gas-phase dissociative ionization e⁻ + iPrCpH → C5H5⁺ (SMILES [C]1=CC=CC1) + iPr + 2 e⁻, parent molecule: 1-isopropylcyclopentadiene
functional: B2GP-PLYP-D3(BJ)//ωB97X-D3(BJ)
remark: this method's mean absolute error is over its lab check's limit; a ground state's spin is unsure
thermochemical threshold energy at 0 K: 12.70 eV

Ir(CH2CHCH2)(CO)2 + NH3 → IrH(CH2CHCH2)(NH2)(CO)2 (gas phase, oxidative addition)
functional: CCSD(T)//ωB97X-D3(BJ)
remark: the same calculation in ωB97M-V missed its lab check on transition metals' reaction enthalpies; a species has a lower, rearranged form
reaction enthalpy at 298 K: 39.6 kJ/mol

t-phase HfO2 (space group P42/nmc) with 12.5 cation% Lu and 12.5 cation% Ta, stress-free, Hf24Lu4Ta4O64 SQS supercell, one configuration
functional: DFT-PBEsol
remark: the same calculation in r2SCAN+rVV10 missed its lab check
energy relative to the polar Pca21 phase: 37.2 meV per formula unit

AlH(hfac) adsorbed on Al-terminated θ-CuAl2(001), hfac: hexafluoroacetylacetonate
functional: RPBE//rev-vdW-DF2
remark: the same calculation in rev-vdW-DF2 missed its lab check
formation energy (against Al(s), H2O(g), CH4(g), HF(g) and H2(g)): 9.32 eV

(OH + H)/Si(100)-(2×1) with one pair on every dimer and all pairs oriented alike along the row, band of the antisymmetric deformation of CH3 bonded to C (mixed with the scissor of CH2 bonded to C and N; antisymmetric deformation of CH3 bonded to N; 7 modes per cell) at the reacting site after the step O-H* + Hf(NEtMe)4 → O-Hf(NEtMe)3* + HNEtMe, simulation cell of 1.2 nm²
functional: r2SCAN+rVV10
remark: not checked against measurements; this method's intensities are noisy on Si and Ge, and weak ones by twofold or more; the product may have lower forms
infrared intensity (per cell, field normal to the surface): 11 km/mol

bare NiSi(010), in the setting Pnma, whose b is the shortest axis, surface Si atom (bonded to 4 Ni and Si, and to C of the adsorbate; 0.2 Å above the adsorbate-free surface's top heavy atom) beside reacted AlHMe2 (split into CH4Al (on Ni and Si) and CH3 (on Si)), coverage 0.89 per nm²
functional: PBEsol ΔSCF on r2SCAN+rVV10 geometries
remark: its lab check passed, but had no case like this; the thin slab distorts; the surface is metastable, as it has a lower form; other products may be lower
core-level Si 2p3/2 binding energy (from the Fermi level, calibrated to one measured line): 99.62 eV
core-level Si 2p3/2 binding-energy shift (relative to the substrate's own line): -0.15 eV

H-adsorbed Ni(110) (θ = 1.5 H/nm², initially adsorbate-free surface), cell area 0.68 nm²
functional: r2SCAN+rVV10
remark: its electronic state is in doubt
mean Bader charge (added H bonded to 3 Ni): -0.30 e
mean H-Ni bond length (added H bonded to 3 Ni): 1.707 Å

clean (111) surface of copper, reaction MeSO3H → O3SMe* + H* (by O-H scission; MeSO3H = methanesulfonic acid), supercell area of 0.88 nm²
functional: r2SCAN+rVV10
remark: this method missed its lab check on barriers
activation barrier (from the adsorbed state): 0.35 eV
transition-state energy (relative to the separated reactants): -0.37 eV

cubic AlOs in Pm-3m, V_Os–B complex, B with 7 Os and 1 Al neighbors, one Al leaving its site to form the antisite Al_Os
functional: DFT (r2SCAN)
shortest B-Os distance: 2.19 Å
shortest B-Al distance: 2.72 Å
distance of B from the nearest ideal Al site (a vacated one): 0.34 Å

ZnO in P63mc, wurtzite structure, in tension along [10-10], other stresses relaxed
functional: HSE06 on r2SCAN geometries
remark: on a coarse k-mesh that may miss the band edges
band gap (at r2SCAN's highest stress): 2.17 eV

bare α-Al2O3(0001), C atom (in C2F3O2; bonded to 3 F and C) of reacted CF3COOH (split into C2F3O2 (on Al) and H (on O)), coverage 0.73 per nm²
functional: r2SCAN ΔSCF on r2SCAN+rVV10 geometries
remark: not checked against measurements; other products may be lower
initial-state part of the C 1s shift (relative to C bonded to 3 F and C in gaseous CF3COOH): 0.19 eV

hydroxylated tetragonal SrTiO3(001), SrO-ended, with 3.3 OH that bridge two Sr and 3.3 lattice OH per nm², etch step *Sr + *OH + HF(g) + H2O(g) → *Sr-F + H2O(g) + H2O(g) (HF turning OH into H2O, with H2O as the proton's relay, with its F going to Sr), 1.21 nm² cell
functional: rev-vdW-DF2//r2SCAN+rVV10
remark: not checked against measurements; a higher saddle may lie on the way; the saddle covers only a later part of the step; the saddle may be that of another motion; the surface is metastable, as it has a lower form
activation barrier (from the start of the path): 0.05 eV
transition-state energy (relative to the separated reactants): -2.20 eV
overall barrier (largest rise from any state to a later one, desorption included): 1.49 eV